Computed values

HSEsol gives a Zn$_{Mg}$ center in MgRh$_3$B (C2) (1/6 substitution) a N(E) within ~0.4 eV of E$_F$ of 0.491 states/eV per atom. MS-B86bl gives a neutral Vac$_{N}$ center in TiV$_2$N (P4/nmm) (relative to the pure elements, supercell of 32 atoms) (remark: doubtful: it includes the strain energy of another functional's geometry) a formation enthalpy of 3.26 eV. OFR2 gives Pt$_3$In (P6$_3$/mmc) (remark: doubtful: it includes the strain energy of another functional's geometry) a formation energy of -0.35 eV per atom. DFT (LDA) gives the (100) surface of Ni3Si (I4/mmm) (7.0 Å film) a vacuum work function of 4.84 eV. r²SCAN+rVV10 gives Bi substituting for In in wolframite-type InVO4 (P2/c) (1 in 4) a ΔE$_{sub}$ of 1.43 eV. DFT-HSE06 predicts that Al$_4$N$_2$PSb (Cm) (remark: doubtful: the cells may differ in a second way, such as a distortion that only some of them made, so their differences needn't come from the stated change) has a N(E) within ~0.4 eV of E$_F$ of 0.125 states/eV per atom. DFT-HSE06 predicts that La2TiZnBiAsO2 (I212121) (remark: doubtful: it includes the strain energy of another functional's geometry) has a formation energy of -1.88 eV per atom. BLYP predicts that a P$_{O}$ center (next to 2 Cu) in distrontium cuprate (Immm) (1/15 substitution) has a N(E) within ~0.4 eV of E$_F$ of 0.209 states/eV per atom.